DFT results

transition-state theory on r2SCAN+rVV10 predicts that (1-ethyl-1,4-cyclohexadiene)(ethylbenzene)ruthenium adsorbed on a full inhibitor layer of ethanol (bound by EtOH → C2H5O* + ½ H2; 6.7 per nm²) on TiN(100) (clean surface) (1.78 nm² cell) (remark: not checked against measurements; its electronic state is in doubt; with estimated vibrations) has a log10[k$_{des}$,mol (s⁻¹)] at 150 °C of 12.9.
DFT-r2SCAN gives an In atom (neighbours O at 2.11, 2.15, 2.17, 2.19 and 2.20 Å; H at 2.39 Å; nearest metal In at 3.28 Å; 2.39 Å from the defect) at interstitial H (charge 0; as H on metal; nearest metals Zn at 1.7 Å, In at 2.4 Å, Zn at 2.8 Å, In at 2.9 Å and Zn at 3.1 Å) in amorphous oxide of In and Zn in the atomic ratio 1:2 (remark: a learned potential made the glass; the structure isn't a minimum in HSE06; this form is never the stable one in HSE06) a s-orbital spin population in the atom's PAW sphere of -0.003 electrons, a n$_p$↑ − n$_p$↓ within the atomic PAW sphere of 0.000 electrons and a d-orbital spin population in the atom's PAW sphere of 0.005 electrons.
LAK with a full core hole on r2SCAN geometries predicts that an O atom (neighbours Ga at 1.84 Å (which has 4 O), Zn at 1.88 Å (3 O), In at 2.15 Å (5 O); 2.98 Å from the defect) at an O vacancy (charge +2; the missing O was bonded to 1 In, 1 Ga and 1 Zn; nearest metals In at 2.2 Å, Zn at 2.2 Å, Ga at 2.8 Å, Zn at 3.1 Å and In at 3.5 Å) in amorphous InGaZnO4 of low density (5.24 g/cm³) (1 eV broadening, energy scale calibrated to ZnO's measured peak) (remark: not checked against measurements; a learned potential made the glass; includes a lasting rearrangement of the glass) has a X-ray absorption cross-section σ at O K-edge peak 1 of 5 of 1.06 Mb, an O K-edge absorption cross section at the 2nd of 5 peaks of 0.73 Mb, an O K-edge absorption cross section at the 3rd of 5 peaks of 0.52 Mb, an O K-edge XAS intensity at the top of peak 4 of 5 (as a cross section) of 0.52 Mb and an O K-edge XAS intensity at the top of peak 5 of 5 (as a cross section) of 0.46 Mb.
TASK predicts that LuPd2Si2 [I4/mmm] (remark: not checked against measurements) has a ballistic conductance per unit area across the (001) plane of 0.832 ×10¹⁵ S/m², a ballistic conductance per unit area across the (100) plane of 0.581 ×10¹⁵ S/m², a ballistic conductance per unit area across the (110) plane of 0.555 ×10¹⁵ S/m², a ballistic conductance per unit area across the (101) plane of 0.632 ×10¹⁵ S/m², a ballistic conductance per unit area across the (111) plane of 0.576 ×10¹⁵ S/m² and a ⟨G/A⟩ in the ballistic limit, averaged over all plane normals of 0.676 ×10¹⁵ S/m².